Calculated properties

Sc2ZrPdPt2 (space group C2/c); MS-PBEl; density of electronic states g(E) within roughly 0.4 eV on either side of the Fermi level 0.496 states/eV per atom
ordered Hg0.2Zn0.8S0.8Te0.2 (space group R3m, rhombohedral); GGA-PBEsol; B0 66 GPa
NiCuAl (space group Imm2); HSE; average volume per atom 12 Å^3/atom
In2ZnSiTe4 (space group I-42m, tetragonal); GGA-PBEsol; enthalpy of formation -0.2 eV/atom
Al5P3BiSb (space group R3m, rhombohedral), under +5.4% shear between [1-100] and [0001]; r²SCAN; density of electronic states g(E) within roughly 0.2 eV on either side of the Fermi level 0.050 states/eV per atom; E_strained − E_unstrained 6.885 meV atom⁻¹; tangential stress 1.648 GPa
Ag7Cu (space group Fm-3m); rev-vdW-DF2; enthalpy of formation 0.0 eV/atom
Na2SnCl5F (space group Cm, monoclinic); GGA-PBEsol (remark: doubtful: the cell and its end members may not have kept one structure); formation energy referenced to the P-31m phases of Na2SnF6 and Na2SnCl6 6.039 meV atom⁻¹
ordered KLiSe0.5S0.5 (space group Imma, orthorhombic); vdW-DF-cx; enthalpy of formation -1.4 eV/atom